First-principles data

Calculations on the (10-10) surface of MgZn2F6 (P-31m) (4.4 Å film) with DFT (PBEsol) yield an electron affinity of 3.43 eV.
Calculations on a (101) slab of trirutile lithium hexafluorogermanate (8.1 Å thick film) with rev-vdW-DF2 (remark: doubtful: it includes the strain energy of another functional's geometry) yield a surface energy of 0.43 J/m2.
Calculations on a neutral vanadium monovacancy (v(V)) (site 2 of 7) in V13Pd3 (Amm2) (32-atom supercell) with DFT (PBEsol) yield a density of states within about 0.4 eV of the Fermi level of 1.057 states/eV per atom.
With DFT (PBEsol), we obtain for Sr2Rh3Sb4 (Fmmm) a volume of 22.8 Å³/atom.
With DFT (PBEsol), we obtain for ordered Mg0.75Zn0.25O (Cmmm) a shear modulus (Hill average) of 107.0 GPa, a Young's modulus (Hill average) of 264.5 GPa, a Poisson's ratio (Hill average) of 0.236, a longitudinal speed of sound in a polycrystal of 8.343 km/s, a transverse speed of sound in a polycrystal of 4.903 km/s and an elastic Debye temperature of 765.6 K.
Calculations on ordered Hf0.75Ti0.25TaCr (P2/m) with SevenNet-0 (machine-learned potential) yield an energy of formation of 0.17 eV/atom.
With DFT (PBEsol), we obtain for a neutral Cd monovacancy (VCd) in lithium cadmium borate (P-6) (36-atom supercell) a computed widest gap near the Fermi level of 2.498 eV and a computed gap between filled and empty levels of 0.000 eV.
With HSE06 hybrid DFT, we obtain for TaVMo (P4/nmm) a density of states within about 0.2 eV of the Fermi level of 0.851 states/eV per atom.
Calculations on a substitutional Ge impurity at the In site (GeIn) in TlCu2InCl6 (R-3) (1 of 4 replaced) with DFT (PBEsol) yield a substitution energy of 1.34 eV.
With PET-MAD-S 1.6 (machine-learned potential), we obtain for a (110) slab of TiIrZn2 (F-43m) (8.6 Å thick film) (remark: doubtful: the cells may differ in a second way, such as a distortion that only some of them made, so their differences needn't come from the stated change) a surface energy of 1.70 J/m2.
Calculations on a neutral Zr monovacancy (VZr) (next to 3 N) in Zr4Sn2CN (P-3m1) (relative to the pure elements, supercell of 32 atoms) with N12 (remark: doubtful: it includes the strain energy of another functional's geometry) yield a defect formation energy of 3.12 eV.
With DFT (PBEsol), we obtain for a (110)-oriented slab of Cs2NaTiCl6 (thickness of about 11 Å, with substitution of the outermost Cl by I) a net moment of 0.10 μB/atom.
Calculations on a substitutional Ag impurity at the Hg site (AgHg) in HgGa2Se3Te (P1) (1 of 5 replaced) with r2SCAN meta-GGA yield a substitution energy of 0.83 eV.
With DFT-LDA, we obtain for Zn substituting for Ge in α-quartz GeO2 (P3121) (1 in 9) (remark: doubtful: it includes the strain energy of another functional's geometry) a substitution energy of 5.42 eV.
With rev-vdW-DF2, we obtain for Pt5PdTe4S8 (P1) a volume of 21.2 Å³/atom.
Calculations on a (10-11) slab of YFe6Si6 (P6/mmm) (7.4 Å thick film) with r2SCAN meta-GGA yield a net moment of 1.04 μB/atom.
Calculations on a substitutional S impurity at the O site (SO) (next to 1 Ge and 2 Ti) in ordered Hf0.5Ti0.5GeO4 (Pmmm) (12.5% S doping) with BLYP yield a computed gap between filled and empty levels of 0.000 eV.
With r2SCAN meta-GGA, we obtain for a (101) slab of Ti4Mo (I4/m) (8.7 Å thick film) a surface energy of 2.28 J/m2.
With HSE06 hybrid DFT, we obtain for SrZnAsF (P4/nmm) a computed band gap of 1.51 eV.
Calculations on a neutral In-on-La antisite defect (InLa) (next to 2 In and 10 La) in La7In (Fm-3m) (32-atom supercell) with HSE06 hybrid DFT yield a density of states within about 0.4 eV of the Fermi level of 1.152 states/eV per atom.
Calculations on a (100) slab of Ni2HfGe2 (I4/mmm) (7.6 Å thick film) with r2SCAN meta-GGA yield a work function of 4.64 eV.
Calculations on a neutral O monovacancy (VO) (4-fold site) in CsFeMo2O8 (P-3) (relative to the pure elements, supercell of 36 atoms) with r²SCAN+rVV10 (remark: not the ground state; doubtful: the cell isn't fully relaxed) yield a defect formation energy of 4.54 eV.
Calculations on lead(IV) sulfide (Pnnm) with MS2 yield a computed band gap of 0.83 eV.
Calculations on a (100) film of Ca2Ir2In (about 10 Å thick (on the ordered crystal's own axes), with Y for the outermost Ca) with DFT-LDA yield a density of states within about 0.2 eV of the Fermi level of 0.529 states/eV per atom.